Simulation summary

surface reaction CH3OH* → CH3O* + H* over Rh(111) in the presence of 1.9 adsorbed acac groups per nm², 1.57 nm² cell, acac: acetylacetonate by rev-vdW-DF2 (remark: this method missed its lab check on clean surfaces' barriers; the barrier may be too high, as the path starts above the reactants' lowest state; the clean surface's cell may differ in width) → change in transition-state energy from the clean surface, with both energies relative to the gas -0.01 eV
the reaction Co(CH2CHCH2)(CO)3* + H* → Co(CO)3* + CH3CHCH2* on Si-terminated CoSi2(111) precovered with 8.1 H per nm², 1.49 nm² cell by RPBE//rev-vdW-DF2 (remark: the layer has a lower arrangement that the search missed; the barrier may be far too high, as the path may not begin at the reactant's lowest pose; the clean surface's value is doubtful; only an estimate, as no saddle converged; it binds differently on the clean surface; the clean surface's cell may differ in width) → change in transition-state energy from the clean surface, with both energies relative to the gas 0.72 eV
CH3CH2OH* → CH2CH2OH* + H* on Ir(111) precovered with 2.9 CH2CHCH2/nm², in-plane cell area 1.03 nm² by RPBE//rev-vdW-DF2 (remark: it binds differently on the clean surface) → change in transition-state energy from the clean surface, with both energies relative to the gas 1.07 eV
reaction NbCl5* + Si* → NbCl4* + SiCl* on Si-terminated NbSi2(10-12) precovered with 13.7 Si per nm², in-plane cell area 1.53 nm² by rev-vdW-DF2 (remark: this method missed its lab check on clean surfaces' barriers; the layer has a lower arrangement that the search missed; the clean surface was searched harder than the layer) → change in transition-state energy from the clean surface, with both energies relative to the gas 0.86 eV
reaction Ni(EtCp)2* → Ni(EtCp)* + (EtCp)* on Al/Ni-terminated NiAl(110) precovered with 12.2 Al per nm², in-plane cell area 1.64 nm² by rev-vdW-DF2 (remark: this method missed its lab check on clean surfaces' barriers; DFT didn't follow the whole path; it binds differently on the clean surface; the clean surface's value is doubtful) → change in transition-state energy from the clean surface, with both energies relative to the gas -0.47 eV
the reaction HCOOH* → HCO* + OH* on Mo(321) precovered with 1.2 PhEt per nm², 1.67 nm² cell, PhEt: ethylbenzene by rev-vdW-DF2 (remark: this method missed its lab check on clean surfaces' barriers; the clean surface's cell may differ in width) → change in transition-state energy from the clean surface, with both energies relative to the gas -0.05 eV
reaction SiH3Cl* → SiH2Cl* + H* on Si-terminated PtSi(011) (axes b < a < c) precovered with 4.4 PF3 per nm², in-plane cell area 1.58 nm² by rev-vdW-DF2 (remark: this method missed its lab check on clean surfaces' barriers; the layer has a lower arrangement that the search missed; counts from the reactant's rearranged layer; the search may have missed a lower arrangement of the layer; the clean surface was searched harder than the layer) → change in transition-state energy from the clean surface, with both energies relative to the gas -0.19 eV
reaction Ru(C2H5)Cp(CO)2* → RuCp(CO)2* + C2H5* on Ru(10-15) precovered with 8.9 O per nm², in-plane cell area 1.69 nm² by rev-vdW-DF2 (remark: this method missed its lab check on clean surfaces' barriers; the layer has a lower arrangement that the search missed; the program warned about an electronic state; the layer rearranges into a higher form than its reference, and a lower one may exist; the search may have missed a lower arrangement of the layer; it binds differently on the clean surface) → change in transition-state energy from the clean surface, with both energies relative to the gas 1.62 eV
SiH2I2(a) → SiHI2(a) + H(a) on Si-terminated t-MoSi2(112) predosed to a coverage of 14.5 F atoms/nm², in-plane cell area 1.24 nm² by rev-vdW-DF2 (remark: this method missed its lab check on clean surfaces' barriers; the layer has a lower arrangement that the search missed; the surface itself rearranges; the layer rearranges into a higher form than its reference, and a lower one may exist; may include a further rebuilding of the surface; the clean surface was searched harder than the layer; it binds differently on the clean surface) → change in transition-state energy from the clean surface, with both energies relative to the gas 1.27 eV
elementary step Ti(N(CH3)2)4* → Ti(N(CH3)2)3* + N(CH3)2* on an H-precovered (13.2 nm⁻²) Si-terminated C54-TiSi2(111) slab, in-plane cell area 1.82 nm² by RPBE//rev-vdW-DF2 (remark: the layer has a lower arrangement that the search missed; the surface itself rearranges; counts from the reactant's rearranged layer; the top may be too high, as its layer is in a higher form than the reactant's; the search may have missed a lower arrangement of the layer; may include a further rebuilding of the surface) → change in transition-state energy from the clean surface, with both energies relative to the gas 2.08 eV
formation of SiHI2* and H* from SiH2I2* on the Co/Si-terminated CoSi(100) slab with Cl preadsorbed at an areal density of 8.5 nm⁻², in-plane cell area 1.17 nm² by rev-vdW-DF2 (remark: this method missed its lab check on clean surfaces' barriers; the layer rearranges into a higher form than its reference, and a lower one may exist; it binds differently on the clean surface; the clean surface's value is doubtful) → change in transition-state energy from the clean surface, with both energies relative to the gas 3.18 eV
the reaction Ni(dmap)2* → Ni(dmap)* + dmap* on Ni/Si-terminated NiSi(111) precovered with 7.8 Ni per nm², 1.54 nm² cell, dmap: 1-dimethylamino-2-propoxide by RPBE//rev-vdW-DF2 (remark: the barrier may be too high, as the path starts above the reactants' lowest state; the clean surface was searched harder than the layer; DFT didn't follow the whole path; it binds differently on the clean surface) → change in transition-state energy from the clean surface, with both energies relative to the gas 1.93 eV
the reaction Si2H6* + F* → SiH3SiH2* + HF* on Ru/Si-terminated CsCl-type RuSi(110) precovered with 12.3 F per nm², 0.97 nm² cell by RPBE//rev-vdW-DF2 (remark: the layer has a lower arrangement that the search missed; the surface itself rearranges; the layer rearranges into a lower form than its reference; may include a further rebuilding of the surface; only an estimate, as no saddle converged; it binds differently on the clean surface) → change in transition-state energy from the clean surface, with both energies relative to the gas 3.27 eV
reaction Rh(CH2CHCH2)(CO)2* → Rh(CH2CHCH2)(CO)* + CO* on Si-terminated MnP-type RhSi(011) (axes b < a < c) precovered with 7.6 CH3 per nm², in-plane cell area 1.58 nm² by RPBE//rev-vdW-DF2 (remark: the barrier may be far too high, as the path may not begin at the reactant's lowest pose; the layer rearranges into a higher form than its reference, and a lower one may exist; the search may have missed a lower arrangement of the layer; the clean surface's value is doubtful) → change in transition-state energy from the clean surface, with both energies relative to the gas 3.94 eV
AlI3* → AlI2* + I* on Br-precovered, Al-terminated Al3Ta(110) (7.2 Br/nm²), in-plane cell area 1.4 nm² by r²SCAN+rVV10//rev-vdW-DF2 (remark: the same calculation in rev-vdW-DF2 missed its lab check on clean surfaces' barriers; the layer has a lower arrangement that the search missed; the surface itself rearranges; counts from the reactant's rearranged layer; may include a further rebuilding of the surface; it binds differently on the clean surface) → change in transition-state energy from the clean surface, with both energies relative to the gas 1.94 eV
elementary step AlH(CH3)2* → AlH(CH3)* + CH3* over the Al termination of Al3Ti(110) covered by an additional 17.1 Al atoms per nm², in-plane cell area 1.4 nm² by RPBE//rev-vdW-DF2 (remark: the barrier may be too high, as the path starts above the reactants' lowest state; the clean surface's value is doubtful) → change in transition-state energy from the clean surface, with both energies relative to the gas 0.62 eV